formula; space group; functional; result
C₁₆H₁₂Cl₂O₂; #2; r2SCAN+rVV10; "average volume of carbon atoms by Bader partitioning 9.1 Å3; average volume of hydrogen atoms by Bader partitioning 6.1 Å3; average volume of oxygen atoms by Bader partitioning 16.7 Å3; average volume of chlorine atoms by Bader partitioning 28.5 Å3"
Ba₂Cu₄Sb₃As; #115; r2SCAN; "average volume of barium atoms by Bader partitioning 25.5 Å3; average volume of copper atoms by Bader partitioning 16.1 Å3; average volume of antimony atoms by Bader partitioning 29.2 Å3; average volume of arsenic atoms by Bader partitioning 24.5 Å3"
La2Rh2Cu; Immm; r2SCAN; "average volume of lanthanum atoms by Bader partitioning 21.7 Å3; average volume of rhodium atoms by Bader partitioning 22.6 Å3; average volume of copper atoms by Bader partitioning 17.4 Å3"
Cs₂N₂Br; #12; r2SCAN+rVV10; "average volume of cesium atoms by Bader partitioning 39.8 Å3; average volume of nitrogen atoms by Bader partitioning 19.7 Å3; average volume of bromine atoms by Bader partitioning 47.7 Å3"
C₁₈H₁₂O₆Si; #2; r2SCAN+rVV10; "average volume of hydrogen atoms by Bader partitioning 6.8 Å3; average volume of silicon atoms by Bader partitioning 4.6 Å3; average volume of carbon atoms by Bader partitioning 10.2 Å3; average volume of oxygen atoms by Bader partitioning 17.1 Å3"
CsCrP₂SeS₆; #5; r2SCAN+rVV10; "average volume of cesium atoms by Bader partitioning 37.7 Å3; average volume of chromium atoms by Bader partitioning 9.9 Å3; average volume of phosphorus atoms by Bader partitioning 11.0 Å3; average volume of selenium atoms by Bader partitioning 28.1 Å3; average volume of sulfur atoms by Bader partitioning 30.2 Å3"
RuPdAs; #216; r2SCAN; "average volume of ruthenium atoms by Bader partitioning 16.8 Å3; average volume of palladium atoms by Bader partitioning 16.6 Å3; average volume of arsenic atoms by Bader partitioning 14.0 Å3"
MgAg₃Al₂; #194; r2SCAN; "average volume of magnesium atoms by Bader partitioning 6.0 Å3; average volume of silver atoms by Bader partitioning 23.1 Å3; average volume of aluminum atoms by Bader partitioning 13.9 Å3"